Computed values

PbGe₂Si₃C₃Sn₃ (Cm, no. 8) | LDA (remark: doubtful: the cell and its end members may not have kept one structure) | enthalpy of mixing ΔH_mix from the Cm end members GeSiCSn and PbSiCSn 45.3 meV per atom